DFT results

DFT (r2SCAN) predicts that VSe (space group P63/mmc) (-2% biaxial strain in the (0001) plane) (remark: not the ground state) has a spin polarisation near the Fermi level of 49.60 %, a largest spin moment on one atom of 2.704 μB, an energy relative to the unstrained cell of 7.481 meV/atom and a mean in-plane stress, positive in tension of -3.163 GPa.
DFT (r2SCAN) gives In3Al4P4As3 (space group R3m) (at a pressure of 6 GPa) a mean electron mass of 0.34 m_e.